First-principles data

Crystal & Space group & Case & Method & Remark & Result \\
\hline
clean (111) surface of copper & - & surface Cu atom (bonded to 9 Cu, and to Si of the adsorbate; level with the adsorbate-free surface's top heavy atom; Cu-Cu 2.49 to 2.58 Å, Cu-adsorbate Si 2.83 Å) beside reacted SiHCl3 (split into Cl2HSi (on Cu) and Cl (on Cu)), areal coverage of 1.14 per square nanometer & r2SCAN on r2SCAN+rVV10 geometries & other products may be lower & Bader atomic charge q(Cu) in the electronic ground state 0.06 e; Bader charge on core-ionised Cu, counting the hole's positive charge 0.56 e \\
W$_2$C & P$\bar{3}$1m & copper replacing tungsten (Cu$_{W}$) & r²SCAN & - & Bader charge on Cu 0.29 e; local magnetic moment on Cu 0.0 Bohr magnetons; relaxation volume -1.4 Å3; minimum Cu-C distance 2.10 Å; minimum Cu-W distance 2.70 Å \\